DFT results

Calculations on aqueous [Zr(H3SiO4)(OH)3(H2O)2] (distorted octahedral, singlet, ligand bound by 1 O, protonated at O ×3; ligand, in any protonation state: silicate) with B3LYP-D4/C-PCM with no outer waters yield a r(Zr–O_lig) of 2.064 Å, a shortest Zr–O(hydroxo) bond distance of 2.005 Å, a longest Zr–OH bond length of 2.043 Å, a shortest Zr–O$_{w}$ bond distance of 2.350 Å and a d$_{max}$(Zr–OH2) of 2.381 Å.